Simulation summary

Calculations on an added Cl atom (bonded to 2 Al at 2.19 to 2.43 Å with an angle of 116°; 2.1 Å into the amorphous Al2O3 from the interface) at an O vacancy with added Cl (charge +1; 2.1 Å into the amorphous Al2O3 from the interface) in a stack of amorphous Al2O3 on bixbyite In2O3(001) with HSE06 (remark: one small model of the interface; includes a wider rearrangement of the stack) yield an intrinsic-atomic-orbital (IAO) charge of Cl (ground state) of -0.14 e.